DFT results

formula	case	theory	remark	lowest-formation-energy charge state across the whole amorphous In3GaZn2O8 band gap [e]
silicon substituting for indium together with added hydrogen near the amorphous Al2O3/amorphous In3GaZn2O8 interface	d_int = 2.3 Å (in a-In3GaZn2O8, from interface #1)	r²SCAN	one site in one model; shallow levels aren't counted; includes a wider rearrangement of the stack	2
O vacancy in the vicinity of the a-In3GaZn2O8/a-HfO2 interface	z = 4.3 Å into a-HfO2 (z = 0 at interface 2), bonding neighbors: 3 Hf	TASK	one site in one model; shallow levels aren't counted; a lower structure may be missing	2